Computed values

With r2SCAN with spin–orbit coupling, we obtain for electrons in the conduction band of Sr₂PdF₆ (space group #64) (remark: The electrons are so heavy that they may hop rather than move in bands, which the calculation assumes) a maximum S²σ/τ at 300 K of 2.7 ×10¹⁰ W/(m K² s), a maximum S²σ/τ at 600 K of 1.5 ×10¹⁰ W/(m K² s) and a maximum S²σ/τ at 900 K of 1.0 ×10¹⁰ W/(m K² s). Calculations on electrons in In2AlF9 (space group P321) with r2SCAN with spin–orbit coupling yield a maximum S²σ/τ at 300 K of 3.0 ×10¹⁰ W/(m K² s), a maximum S²σ/τ at 600 K of 8.4 ×10¹⁰ W/(m K² s) and a maximum S²σ/τ at 900 K of 15 ×10¹⁰ W/(m K² s). With HSE06 with spin–orbit coupling, we obtain for electrons in the conduction band of NaPd₃Si₂ (space group #44) a maximum S²σ/τ at 300 K of 1.4 ×10¹⁰ W/(m K² s), a maximum S²σ/τ at 600 K of 3.9 ×10¹⁰ W/(m K² s) and a maximum S²σ/τ at 900 K of 5.6 ×10¹⁰ W/(m K² s). With r2SCAN with spin–orbit coupling, we obtain for p-type carriers in Cs₂NaInF₆ (space group #225) (remark: The holes are so heavy that they may hop rather than move in bands, which the calculation assumes) a maximum S²σ/τ at 300 K of 14 ×10¹⁰ W/(m K² s), a maximum S²σ/τ at 600 K of 18 ×10¹⁰ W/(m K² s) and a maximum S²σ/τ at 900 K of 19 ×10¹⁰ W/(m K² s). Calculations on p-type carriers in Sr₂Al₂O₅ (space group #46) with r2SCAN with spin–orbit coupling yield a maximum S²σ/τ at 300 K of 7.9 ×10¹⁰ W/(m K² s), a maximum S²σ/τ at 600 K of 15 ×10¹⁰ W/(m K² s) and a maximum S²σ/τ at 900 K of 24 ×10¹⁰ W/(m K² s). With HSE06 with spin–orbit coupling, we obtain for electrons in the conduction band of MoP₂O₈ (space group #18) (remark: The electrons are so heavy that they may hop rather than move in bands, which the calculation assumes) a maximum S²σ/τ at 300 K of 9.8 ×10¹⁰ W/(m K² s), a maximum S²σ/τ at 600 K of 9.8 ×10¹⁰ W/(m K² s) and a maximum S²σ/τ at 900 K of 8.4 ×10¹⁰ W/(m K² s). Calculations on p-type carriers in Cu₆SnWS₈ (space group #216) with r2SCAN with spin–orbit coupling (remark: The undoped crystal's own electrons and holes change the coefficient by 10 μV/K or more up to 10¹⁸ per cm³ at 600 K and up to 10¹⁹ at 900 K, and the second set's often at heavier doping and lower temperature too. Those values hang on the gap, and on giving electrons and holes the same relaxation time. r2SCAN usually makes a gap too narrow. HSE06 gives these bands a gap of 1.60 eV) yield a maximum S²σ/τ at 300 K of 17 ×10¹⁰ W/(m K² s), a maximum S²σ/τ at 600 K of 45 ×10¹⁰ W/(m K² s) and a maximum S²σ/τ at 900 K of 66 ×10¹⁰ W/(m K² s). With HSE06 with spin–orbit coupling, we obtain for electrons in the conduction band of CdInAsS (space group #160) a maximum S²σ/τ at 300 K of 1.1 ×10¹⁰ W/(m K² s), a maximum S²σ/τ at 600 K of 3.0 ×10¹⁰ W/(m K² s) and a maximum S²σ/τ at 900 K of 5.5 ×10¹⁰ W/(m K² s).